formula	space group	functional	result
tetragonal Al3Ba2O2Sc5	I4/mmm	DFT-PBEsol	ΔE_f -1.22 eV per atom
tetragonal AlMn2	I4/mmm	DFT (r2SCAN)	root mean square Fermi velocity 3.30 10⁵ m/s; Drude plasma frequency for E ∥ a 2.82 eV; plasma frequency along the b axis 2.82 eV; plasma frequency along the c axis 5.84 eV
monoclinic Cu3PS2Se2	Pc	DFT (r2SCAN)	bulk modulus K 79 GPa
orthorhombic Hf2SeSi3	Cmcm	DFT (r2SCAN)	ΔE_f -0.83 eV per atom